Calculated properties

formula, symmetry, functional, electronic DOS in a window of about ±0.4 eV centered on the Fermi energy [states/eV per atom], spin polarisation in the vicinity of the Fermi level [%], largest single-site spin moment (m_max) [μ_B]
monoclinic Co2 Fe5 Ni3, "P2/m, No. 10", PBE, 1.021, -22.15, 2.511